Calculations on trichloro(cyclopentadienyl)hafnium adsorbed on bare C54-phase TiSi₂(001) (1.57 nm² cell) with r2SCAN+rVV10 (remark: includes a rearrangement of the surface; the slab has a lower form) yield a d(Hf_ads–Si_surf), shortest of 2.69 Å, a d(Cl_ads–Ti_surf), shortest of 2.38 Å, a maximum fractional increase in the molecule's Hf-Cl bond length upon adsorption of 18 % and a Q_Bader(adsorbate) of -0.57 e.